Simulation summary

Within DFT-LDA, yttrium manganese carbide (YMn2C2) (No. 139) (spin-unpolarized) (remark: doubtful: it includes the strain energy of another functional's geometry) is found to have a ΔE vs. FM start of -4.38 meV per Mn atom.
Within LAK, lead manganese fluoride (PbMn2F6) (No. 162) (spin-unpolarized) (remark: doubtful: it includes the strain energy of another functional's geometry) is found to have a ΔE vs. FM start of 3703 meV per Mn atom.